* gas-phase dissociative electron attachment e⁻ + BMe2(NH2) → BMe2 + NH2⁻: ωB97M-V//ωB97X-D3(BJ) (remark: not checked against measurements) thermochemical threshold energy at 0 K 5.21 eV